DFT results

WMoSSe₃ (#8), (100)-plane biaxial strain: -2.4%, cell clamped out of plane | GFN1-xTB (tight binding) | hole mass (harmonic mean over directions) 1.460 m_e
ZnGeCSe (#24), (100)-plane biaxial strain: +4.5%, cell clamped out of plane | GGA-PBEsol (remark: doubtful: the gap is so narrow that the bands may be inverted) | hole mass (harmonic mean over directions) 0.086 m_e
AlIn2GaN4 (Cm) | TPSS | hole mass (harmonic mean over directions) 0.252 m_e
YInN₂ (#115) | r²SCAN | hole mass (harmonic mean over directions) 0.975 m_e
HgCl (I4/mmm) | rev-vdW-DF2 | hole mass (harmonic mean over directions) 1.174 m_e
Pb₃F₅Cl (#36), at 4.5 gigapascals | rSCAN | hole mass (harmonic mean over directions) 3.985 m_e
alpha-LiFeO2-type LiInO₂, at 10 gigapascals | GGA-PBEsol (remark: doubtful) | hole mass (harmonic mean over directions) 0.859 m_e
CsBiO2 (R-3m) | mBJ | hole mass (harmonic mean over directions) 1.998 m_e
alpha-BeCl₂ (#72), ε_biax = +3.6% in the (001) plane | r2SCAN+D3(BJ) | hole mass (harmonic mean over directions) 3.302 m_e | energy relative to the unstrained cell 3.045 meV/atom | mean in-plane stress, positive in tension 0.533 GPa
Cr₂WMoS₈ (#156) | r2SCAN+rVV10 (remark: doubtful: the gap is so narrow that the bands may be inverted) | hole mass (harmonic mean over directions) 1.087 m_e
Li₅GaN₂Te (#123) | rSCAN | hole mass (harmonic mean over directions) 0.610 m_e
HfTi₃O₈ (#65), ε_biax = -3% in the (100) plane | optB88-vdW | hole mass (harmonic mean over directions) 2.852 m_e
InAlN₂ (#8), +3.6% [010] uniaxial strain, lateral dimensions fixed | PBE+D3 | hole mass (harmonic mean over directions) 0.420 m_e
InGa₂AlO₆ (#146), +2.25% shear, axes [0001] and [112̄0] | GGA-PBEsol (remark: doubtful) | hole mass (harmonic mean over directions) 2.281 m_e
Cs2Pb2Cl3Br3 (P-4m2) | GGA-PBE | hole mass (harmonic mean over directions) 0.193 m_e
MgZn₄O₅ (#160), (0001)-plane biaxial strain: +1%, cell clamped out of plane | r²SCAN | hole mass (harmonic mean over directions) 0.696 m_e
ZrSiO₄ (#30), in the ZrTiO₄ lattice | WC (remark: doubtful) | hole mass (harmonic mean over directions) 2.371 m_e
SnGeSi₂O₈ (#35) | RPBE+D3 | hole mass (harmonic mean over directions) 1.435 m_e
Ba₂TiZrO₆ (#123) | GGA-PBEsol | hole mass (harmonic mean over directions) 1.223 m_e
cinnabar (HgS) | PBE+D3(BJ) | hole mass (harmonic mean over directions) 0.889 m_e
Ge3C5 (P-43m) | GGA-PBEsol | hole mass (harmonic mean over directions) 0.541 m_e | shear modulus (Hill average) 182.4 GPa | Young's modulus (Hill average) 429.4 GPa | elastic constant C11 405.4 GPa | elastic constant C12 129.3 GPa
MgZn4Se3Te2 (R3m) | GGA-PBEsol | hole mass (harmonic mean over directions) 0.235 m_e
rocksalt AgBr (#225), ε_biax = -1% in the (111) plane | r²SCAN (remark: doubtful) | hole mass (harmonic mean over directions) 0.569 m_e; vs experiment: unstrained AgBr (Fm-3m): hole mass = 0.79 m_e (single crystal, polaron mass; one of two values from band anisotropy, cyclotron resonance)
YSc4In3N8 (Pm), -1% biaxial strain in the (001) plane | GGA-PBEsol | hole mass (harmonic mean over directions) 0.569 m_e | energy relative to the unstrained cell 3.423 meV/atom | mean in-plane stress, positive in tension -4.362 GPa